Computed values

DFT (PBEsol) gives Sn6C5Ge in #146 (remark: doubtful: the gap is so narrow that the bands may be inverted) a CBM effective mass of 0.05 mₑ.
r2SCAN meta-GGA gives W3MoGeSi7 in #8 an a of 12.47 Å, a cell parameter along the b axis of 3.225 Å, a lattice constant c of 8.488 Å, a calculated density of 9.312 g cm⁻³, an average nearest-neighbor distance ⟨d_NN⟩ of 2.587 Å and a lattice parameter β (conventional cell) of 106.7 deg.
SCAN predicts that PdSeO4 in C2/c has a calculated electronic band gap of 1.72 eV.
DFT (PBEsol) predicts that Sr2NbZrO6 in #123 (at 2 GPa) has an average DOS within approximately ±0.2 eV of the Fermi level of 0.208 states/eV per atom.